Simulation summary

r2SCAN meta-GGA gives Fe₃YLa₂Si₆ in C2/m (under +3.38% shear between [100] and [010]) (remark: without LO-TO splitting) a highest-frequency Γ mode without LO–TO splitting of 403 cm-1. PET-MAD-S 1.6+D3(BJ) (machine-learned potential) predicts that ordered Sn₀.₅Ge₀.₅ in Imm2 (under +3.38% shear between [010] and [100]) (remark: without LO-TO splitting) has a highest-frequency Γ mode without LO–TO splitting of 250 cm-1. r2SCAN meta-GGA gives TaNaO₂ in P6₃/mmc (remark: without LO-TO splitting) a highest-frequency Γ mode without LO–TO splitting of 675 cm-1. r2SCAN meta-GGA predicts that Ga5As4P in Imm2 (remark: without LO-TO splitting) has a highest-frequency Γ mode without LO–TO splitting of 359 cm-1.